(101) surface of α-cristobalite SiO2 with 4.9 Q³ silanols/nm², band of the bend of OH bonded to Si (mixed with the Si-O stretch of OH bonded to Si; the lower in wavenumber of 2 such; one mode per cell) at the reacting site before the step O-HfCl3* + NH3 → O-HfCl2(NH2)* + HCl (earlier: HfCl4 binds at O-H and loses Cl as HCl), cell covering 1.6 square nanometres
functional: GGA-PBEsol
remark: such values missed their lab check in r2SCAN+rVV10
harm. freq.: 870 1/cm

Ga-Zn-O in the amorphous phase (Ga:Zn at. ratio 1:2), O atom (bonded to 1 Ga and 3 Zn at 1.82 to 2.11 Å), pristine, quenched model 3
functional: LAK on r²SCAN geometries
remark: such values missed their lab check; a learned potential made the glass
¹⁷O quadrupolar coupling constant C_Q: -1.98 MHz

bare, unpassivated (111) Cu2O, C atom (in C11H19O2; bonded to 4 C; one of 2 alike) of reacted 2,2,6,6-tetramethyl-3,5-heptanedione (enol) (split into C11H19O2 (on Cu) and H (on O)), surface coverage 0.81 nm⁻²
functional: r²SCAN ΔSCF on r²SCAN+rVV10 geometries
remark: its lab check passed, but had no case like this; another termination may be more stable; the surface is metastable, as it has a lower form; includes a rearrangement of the slab; other products may be lower
EB(C 1s) (adsorbate-free surface E_vac = 0, calibrated to one experimental line): 290.59 eV

heterostructure of SiO2 on 4H-SiC with (11-20) substrate orientation, O vacancy (charge +2; 1.7 Å into the amorphous SiO2 from the interface; nearest its centre are H at 0.9 Å, Si at 1.7 Å and O at 2.3 Å) in a stack
functional: PBEsol on HSE06 geometries
remark: atoms' shifts narrowly missed their lab check; one small model of the interface; a bond of the stack has broken
initial-state shift in the 2p binding energy of one silicon atom caused by the defect centered 1.7 Å away: 0.55 eV
initial-state shift in the 1s binding energy of one oxygen atom caused by the defect centered 2.3 Å away: 1.22 eV
initial-state shift in the 2p binding energy of one silicon atom caused by the defect centered 2.5 Å away: 1.90 eV
initial-state shift in the 1s binding energy of one carbon atom caused by the defect centered 2.6 Å away: 1.61 eV
initial-state shift in the 1s binding energy of one oxygen atom caused by the defect centered 2.6 Å away: 1.37 eV
initial-state shift in the 1s binding energy of one oxygen atom caused by the defect centered 2.7 Å away: 1.36 eV

unsupported ultrathin film of rutile-phase TiO2 (P42/mnm) consisting of 6 cation planes parallel to (110), 1 Zr (on Ti) per 38 Å² 2×1 cell, clean faces, dopants in the first cation layer
functional: LDA on r²SCAN+rVV10 geometries
remark: the same calculation in r2SCAN+rVV10 missed its lab check
segregation energy from the film's middle (negative if favorable): 0.046 eV per Zr

TaSi2 (P6222), vacancy-mediated Fe diffusion, substitutional on the Ta site, paired with a Ta vacancy, chemical potentials limited by the elemental phases or spontaneous vacancy formation, competing compounds neglected
functional: r²SCAN
remark: this method missed its lab check; an upper bound; a lower path may be missing; diffusion in real samples may be far faster
diffusion activation energy at the equilibrium vacancy concentration under Ta-rich conditions: 8.77 eV
diffusion activation energy at the equilibrium vacancy concentration under Si-rich conditions: 7.39 eV

gas-phase oxidative addition Ru(acac)2(CO) + CH3CH2I → Ru(C2H5)(acac)2I(CO), acac: acetylacetonate
functional: PW6B95-D3(BJ)//ωB97X-D3(BJ)
remark: the same calculation in ωB97M-V missed its lab check on activation energies; part of the path wasn't followed, so the barrier may be higher; backside and radical paths weren't searched
activation enthalpy at 298 K relative to the separated reactants on the singlet surface: 82.2 kJ/mol

cubic BN, C–O complex (C_{B}–O_{N}), C3v-symmetric defect, net charge 0
functional: r²SCAN
average distance between the defect C and its 3 neighbouring N atoms in a supercell of 96 lattice sites sampled at a single k-point: 1.465 Å
average distance between the defect O and its 3 neighbouring B atoms in a supercell of 96 lattice sites sampled at a single k-point: 1.518 Å
total magnetic moment (spin contribution): 0 μB